DFT results

formula, case, method, remark, "Si-Si distance at the transition state (a bond that the reaction breaks, shorter of two) [Å]", "Si-Si distance at the transition state (a bond that the reaction breaks, longer of two) [Å]", lower bound on the transition state's imaginary frequency [cm-1]
"Cl-terminated Si(100)-(2×1), one Cl per dimer atom", "etch step (*Si)2SiCl2 → the surface without it + SiCl2(g) (SiCl2 leaving; once the site has reacted with 1 HCl), 1.18 nm² cell", r²SCAN+rVV10, includes the strain of a crowded layer, 2.86, 4.35, 36